Computed values

rev-vdW-DF2 with HSE06 band edges predicts that Sn on La's site in hexagonal La2O3 (P-3m1) (with the pure elements as reservoirs) (remark: not checked against measurements) has a formation energy for EF in the middle of the band gap of 5.72 eV and a favored charge state for the Fermi level at the gap center of 1 e.
optB88-vdW//rev-vdW-DF2 predicts that the elementary step Al(CH3)3Cl* + Ir(CO)3* → Ir(CH3)(CO)3* + Al(CH3)2Cl* on Al/Ir-terminated IrAl(110) (remark: the same calculation in rev-vdW-DF2 missed its lab check; only an estimate, as no saddle converged) has an Ea relative to separately adsorbed reactants of 1.10 eV.
r2SCAN predicts that He in an interstitial position (He_i) in rock-salt zirconium(III) nitride (in the lowest form on its migration path) (remark: not checked against measurements) has a defect relaxation volume of 5.1 Å3.
ωB97X-D3(BJ) gives gaseous Co(SiH3)(CO)2⁺ (doublet, rearranged, cation of: dicarbonyl(silyl)cobalt) a Hirshfeld charge on Co of 0.19 e and a Hirshfeld ρs(Co) of 1.22.
r²SCAN+rVV10 gives Ni adatom on a freestanding 1T-phase PtSe2 monolayer (remark: such values missed their lab check) a (-/0) charge transition level above the VBM of 1.42 eV, a (-/0) charge transition level below the CBM of 0.15 eV and a (0/-1) transition level referenced to vacuum of -4.53 eV.
HSE06 ΔSCF on r²SCAN+rVV10 geometries gives a surface Ge atom (bonded to H, 2 Si and Ge; level with the surface's top heavy atom; one of 2 alike) of H-terminated Si0.5Ge0.5(100)-(2×1) (one H per dimer atom) (remark: one random arrangement of the alloy; a 3p hole stands in for the 3d one) a Ge 3d5/2 XPS binding energy on the vacuum scale with single-line experimental calibration of 33.90 eV and a Ge 3d5/2 binding energy shift relative to the substrate peak of 0.21 eV.
LDA on r²SCAN geometries predicts that the growth-type intrinsic stacking fault (I1) on (0001) in zinc monoxide (No. 186) (under 3% tensile strain along the plane's normal, counting the work against that constant stress) has an electron potential-energy step across the fault, towards the cation face of -0.051 eV.
LDA gives antipolar o-ZrO2 (Pbca) (clamped to the polar phase's (111) plane at 0% biaxial strain, in its own lowest orientation) (remark: not checked against measurements) a total energy relative to the ferroelectric orthorhombic (Pca2_1) film of -12.7 meV per formula unit.
rev-vdW-DF2//r²SCAN+rVV10 predicts that SiMe2(NMe2)2 adsorbed on α-cristobalite SiO2(101) with 2.4 OSiMe3 and 2.4 OH per nm² (coverage 0.61 per nm², intact) (remark: not checked against measurements; one of several forms of this termination) has an adsorption energy, defined as E(adsorbate/surface) − E(surface) − E(free adsorbate) of -0.52 eV.
ωB97M-V//r²SCAN+rVV10 predicts that Mo(CO)6 adsorbed on β-Si3N4(0001) with 6.0 F and 6.0 NH per nm² (coverage 0.67 per nm², intact) (remark: not checked against measurements) has an adsorption energy, defined as E(adsorbate/surface) − E(surface) − E(free adsorbate) of -0.56 eV.
HSE06 on r²SCAN geometries predicts that a Ga atom (bonded to 4 O at 1.81 to 1.91 Å) in amorphous In-Ga-Zn-O (In:Ga:Zn = 1:2:1) (defect-free, quenched sample 1) (remark: such values missed their lab check; a learned potential made the glass) has a C_Q(⁷¹Ga) of 30.3 MHz.
r²SCAN+rVV10 gives a single Ir adatom on one layer of pseudomorphic Ir on Ru(0001) (remark: the added element's arrangement is assumed) a nearest-neighbor Ir distance at the lowest-energy site of 2.46 angstrom, a perpendicular height over the clean surface's highest atom, in the most favorable site of 1.88 angstrom, a net Bader charge at the lowest-energy adsorption site of -0.07 e, a magnitude of the Hirshfeld atomic spin population N↑ − N↓ of the adatom at the minimum-energy site of 0.92 μ_B and a hcp−fcc hollow-site energy difference of -0.196 eV.
ωB97X-D3(BJ) predicts that gaseous ZrMe4⁺ (doublet, cation of: tetramethylzirconium) has a Hirshfeld charge on Zr of 0.87 e, a least positive Hirshfeld group charge among the methyl ligands of -0.07 e, a most positive methyl ligand charge (Hirshfeld) of 0.34 e, a Hirshfeld ρs(Zr) of 0.18, a min. Hirshfeld spin pop., single CH3 ligand of 0.00 and a max Hirshfeld ρ_spin on one CH₃ ligand of 0.81.
r²SCAN+rVV10 gives vacancy-compensated Hf-doped Al0.67Sc0.33N in the layered hexagonal phase, kept flat, with 6.25% Hf and 2.08% vacancies per cation site (stress-free, one quasi-random Al28Sc16Hf3N48 cell) a mean net Bader charge of Al of 2.51 e, a mean net Bader charge of Sc of 1.88 e, a mean net Bader charge of Hf of 2.34 e and a mean net Bader charge of N of -2.24 e.
HSE06 on r²SCAN geometries gives a Zn atom (bonded to 4 O at 1.94 to 2.06 Å) in amorphous Ga-Zn oxide (Ga:Zn = 1:5) (defect-free, quenched sample 2) (remark: such values missed their lab check; a learned potential made the glass) a ⁶⁷Zn quadrupolar coupling constant C_Q of 29.2 MHz.
ωB97M-V//ωB97X-D3(BJ) gives gas-phase fragmentation of the SnCl3(NSi2H6)⁻ anion to Cl⁻ and neutral SnCl2(NSi2H6) (remark: not checked against measurements) a dissociation energy at 0 K of 2.35 eV.
r²SCAN+rVV10//rev-vdW-DF2 gives the reaction SiH(CH3)3* → Si(CH3)3* + H* on Cu(111) (remark: not checked against measurements) a ΔE_rxn (species adsorbed separately) of -0.37 eV.
r2SCAN gives monoclinic (P21/c) ZrO2 with La on 6.25% of the cation sites and compensating vacancies on 1.56% of the O sites (clamped to the polar phase's (001) plane at -1% biaxial strain, in its own lowest orientation, one quasi-random Zr30La2O63 cell) (remark: not checked against measurements) an average clamped static dielectric constant of 20.5, a static ε^S33 in the film frame, long axis along the normal and twofold axis in the plane of 17.5, a mean high-frequency relative permittivity of 4.86, a lowest principal static κ at fixed strain of 17.3, an intermediate principal value of the clamped static dielectric tensor of 21.9 and a largest principal static dielectric constant at fixed strain of 22.4.
PBE0-D3(BJ) gives gaseous [WOCl4]2 an electric dipole moment of 0.01 D, a highest occupied molecular orbital (HOMO) energy of -9.07 eV, a computed HOMO–LUMO gap of 4.07 eV, a ZPE correction to the electronic energy of 49.1 kJ mol⁻¹, an entropy at 298 K and standard pressure of 588 J/(mol K) and a harmonic vibrational frequency of the most intense IR band of 1091 cm⁻¹.
HSE06 gives O vacancy close to the Si(001)/HfO2 interface (3.2 Å into the amorphous HfO2 from interface 2, the lower (001) face of Si against HfO2, at a site bonded to 3 Hf) (remark: one site in one model) a net magnetic moment (spin only) in charge state +2 of 0.00 μ_B and a closest Hf–Hf distance across the vacancy at charge +2 of 3.66 angstrom.
ωB97X-D3(BJ) gives gaseous InBr3(py)⁺ (doublet, cation of: tribromo(pyridine)indium) a zero-point vibrational energy (ZPVE) of 2.571 eV.
transition-state theory on r²SCAN+rVV10 (no better than guessing on published processes) gives the initial uptake of MoO2Cl2 after the inhibitor HCOOH (100 Pa; a layer with a one-molecule gap in each cell wherever it stays) on bare Mo(110) versus amorphous Si3N4 with 4.3 NH2 and 4.3 NH per nm² (precursor at 10 Pa) (remark: this method missed its lab check on sticking probabilities; first steps on ideal surfaces, not a film's selectivity; one patch of a glass that a learned potential made; the slab has a lower form; this approach missed its lab check on selectivity) a lg of the substrate-to-substrate uptake rate ratio, Mo(110) divided by Si3N4, T = 250 °C of 4.7.
r²SCAN-D4/SMD//B3LYP-D4 predicts that the aqueous Ge(OH)3-OGe(OH)3 + H2SO4 reaction (Ge–O cleavage, GeO2 cluster model) (3 further explicit waters, etchant at 1 mol/L, its parts already together, associative path) (remark: this method missed its lab check; the change with temperature is unreliable) has a base-10 logarithm of the per-bond Eyring rate in s⁻¹ at 80 °C and a pre-associated etchant concentration of 1 mol L⁻¹ of 7.0 and a base-10 logarithm of the per-bond Eyring rate in s⁻¹ at 160 °C and a pre-associated etchant concentration of 1 mol L⁻¹ of 5.9.
rev-vdW-DF2 predicts that SiClF2 on a NiSi(010) surface terminated by both Ni and Si atoms (indexed with b < a < c) has a sum of net atomic Bader charges over the adsorbate of -0.42 e, an adsorption-induced work function shift Δφ for a surface area of 1.16 nm² per adsorbate of 0.26 eV and an ω_max of the adsorbate (harmonic) of 883 cm⁻¹.
ωB97X-D3(BJ) gives gaseous GaMe(iPr)⁻ (singlet, anion of: isopropyl(methyl)gallium) a zero-point vibrational energy (ZPVE) of 3.415 eV.
HSE06 predicts that the H–H complex (H_i–H_i) in rutile (titanium(IV) oxide) (charge +1, spin 1/2, about C1 symmetry, nucleus: H with 1 O at 0.98 Å and 1 Ti at 2.38 Å, part of the defect, 3.06 Å from the atom with the most spin) (remark: this charge is never the stable one) has a ¹H isotropic hyperfine coupling constant of 0.05 MHz, a T(¹H) (A∥ = A_iso + 2T) of 2.05 MHz and a local spin population from Voronoi analysis of 0.001 electrons.
r2SCAN gives an O atom (bonded to 3 In and 1 Ga; 3.89 Å from the defect) at interstitial H (charge -1; as a hydroxyl; nearest metals Zn at 2.3 Å, In at 2.5 Å, In at 2.6 Å, In at 2.6 Å and In at 2.8 Å) in amorphous In-Ga-Zn oxide (In:Ga:Zn = 4:1:1) (remark: not checked against measurements; a learned potential made the glass; it may ionize in a larger cell; metals trap two of the electrons, and in HSE06 such forms are almost never as stable as charge +1; without the cell's charged background, about 0.2 eV higher per unit of positive charge; with the core hole its sign may differ) an initial-state O 1s core-level binding energy shift relative to the O average in the defect-free film of 0.25 eV and an initial-state O 1s core-level binding energy shift relative to the same atom in the defect-free structure of -0.40 eV.
scalar-relativistic CCSD(T) predicts that an isolated neutral Na–Lu atom pair (lowest electronic state found, relative to the separate atoms) (remark: not checked against measurements) has an interaction potential at an internuclear distance of 2 Å of 2.969 eV, an interaction potential at an internuclear distance of 2.2 Å of 1.732 eV, an interaction potential at an internuclear distance of 2.4 Å of 0.998 eV, an interaction potential at an internuclear distance of 2.6 Å of 0.394 eV, an interaction potential at an internuclear distance of 2.8 Å of -0.056 eV and an interaction potential at an internuclear distance of 3 Å of -0.290 eV.
r²SCAN+rVV10 predicts that wz-GaN with a cation-site Gd concentration of 16.7% (stress-free, one quasi-random Ga40Gd8N48 cell, uniform polarization reversal through the layered hexagonal structure) (remark: 4f levels left out) has a VTS per cation of 24.37 Å3, a c/a ratio in the transition-state geometry of 1.404 and a computed band gap (at the transition state) of 1.5 eV.
ωB97M-V//ωB97X-D3(BJ) gives gaseous BiH2 (name: bismuth dihydride) an energy of the relaxed cation relative to the cation at the neutral geometry of 0.00 eV and an energy change on structural relaxation of the anion after vertical electron attachment of -0.01 eV.
rev-vdW-DF2 predicts that substitutional Cl on the Si site 3.1 Å below the Ni-terminated δ-Ni2Si(100) surface (axes b < a < c) (remark: this method missed its lab check on pure metals; the clean slab may be magnetic) has a reaction energy for substituting Cl for Si, consuming HCl(g) and yielding ½ H2(g) and Si(s) of 4.13 eV.
RPBE//rev-vdW-DF2 gives MoO* on the Si-terminated hexagonal MoSi2(10-11) surface (remark: the same calculation in rev-vdW-DF2 missed its lab check) an E_form (ref. Mo(s), H2O(g), H2(g)) of -0.01 eV.